PBEsol+U+SOC run on KScSSe (space group R3m, rhombohedral) finished: CBM effective mass = 0.64 m₀
rev-vdW-DF2 run on PbMoF6 (space group R-3m, rhombohedral) finished: net magnetic moment μ = 0.25 μB per atom
SevenNet-l3i5 (machine-learned potential) run on UPdPt4 (space group F-43m, cubic) finished: volume = 17.6 Å3/atom
DFT-PBEsol run on CsNaPdSi2 (space group P-6m2, hexagonal) finished: enthalpy of formation = 0.10 eV/atom
optB88-vdW run on Hf3Zr3PtSb2 (space group P-62m, hexagonal), +1% biaxial strain in the (0001) plane finished: density of states within about 0.2 eV of the Fermi energy = 0.616 states/eV per atom
DFT-PBEsol run on Ba2In (space group P-62m, hexagonal) (remark: doubtful) finished: density of states within about 0.2 eV of the Fermi energy = 1.200 states/eV per atom
PET-MAD-S 1.6 (machine-learned potential) run on YZnPb (space group P63/mmc, hexagonal), -1.5% biaxial strain in the (11-20) plane finished: volume = 23.5 Å3/atom
TM run on RuPt6Ag3 (space group P3m1) finished: density of states within about 0.2 eV of the Fermi energy = 0.966 states/eV per atom
DFT-r2SCAN run on CdHg3S2Te2 (space group R3m, rhombohedral), -2% uniaxial strain along [1-100] finished: a = 4.368 Å, length of lattice vector c = 43.57 Å, D_calc = 7.044 g/cc, mean NN distance = 2.654 Å, shortest Hg–neighbor distance in the first coordination shell = 2.544 Å, maximum first-shell Hg–neighbour separation r_max = 2.841 Å
DFT-r2SCAN run on K2SI3Br3 (space group Fmm2, orthorhombic), +0.8% biaxial strain in the (001) plane (remark: doubtful) finished: directionally averaged hole effective mass (harmonic mean) = 0.814 m₀
BEEF-vdW run on B20 chromium monosilicide, -3% uniaxial strain along [110] finished: calculated band-gap energy = 0.00 eV; vs expt.: unstrained CrSi (P213): band gap = 0 eV (metallic, no gap)
DFT-r2SCAN run on Mg3ZnPb2S4Se2 (space group P1, triclinic), +1.5% biaxial strain in the (001) plane, other dimensions held finished: calculated direct band gap = 2.431 eV
DFT-r2SCAN run on Pd4Ni (space group I4/mmm) finished: a = 2.742 Å, length of lattice vector c = 18.83 Å, D_calc = 11.36 g/cc, mean NN distance = 2.639 Å
DFT-PBEsol run on Ba3CaAg4Se2Te2F4 (space group I4mm, tetragonal), +0.8% biaxial strain in the (001) plane finished: volume = 22.2 Å3/atom
DFT-HSE06 run on AlGaP2Te4Se4 (space group P1, triclinic), +1% uniaxial strain along [100], other dimensions held finished: calculated band-gap energy = 1.51 eV
DFT-PBEsol run on ZrCo2Al (space group Fm-3m) finished: net magnetic moment μ = 0.24 μB per atom; vs expt.: saturation moment per atom = 0.152 μB (L2_1)
SOGGA run on Ti2Ta2N3 (space group I4/mmm, tetragonal) finished: enthalpy of formation = -1.50 eV/atom
DFT-PBEsol run on Sr3Fe2O4F2 (space group I4/mmm, tetragonal) finished: bulk elastic modulus = 93 GPa
PET-OMat-S (machine-learned potential) run on Zr2WTi2C5 (space group R3m, rhombohedral), +1% uniaxial strain along [0001] finished: volume = 11.4 Å3/atom
DFT-r2SCAN run on Cu2SO3 (space group P21/c, monoclinic), +1.6% biaxial strain in the (010) plane finished: maximum first-shell S–neighbour separation r_max = 1.537 Å, out-of-plane strain ε_⊥ for the (010) orientation = -1.659 %
GLLB-SC run on W2Mo2SSe7 (space group P3m1, trigonal), +1% biaxial strain in the (0001) plane finished: directionally averaged hole effective mass (harmonic mean) = 1.163 m₀
DFT-PBEsol run on MgHg5S6 (space group C222, orthorhombic) finished: minimum optical phonon frequency ω_min at the Γ point (imaginary modes negative) = 23.52 cm⁻¹
SevenNet-l3i5 (machine-learned potential) run on Co5AuAgIn5 (space group Cm, monoclinic) finished: minimum optical phonon frequency ω_min at the Γ point (imaginary modes negative) = 27.02 cm⁻¹
SevenNet-0 (machine-learned potential) run on MgBeZn4Se6 (space group P3m1, trigonal) finished: enthalpy of formation = -0.79 eV/atom